DFT results

Compound; Symmetry; Case; Theory; Volume [Å³ per atom]
Ta6Te3S; Amm2; -3% uniaxial strain along [010]; HSE06+D3(BJ); 19.5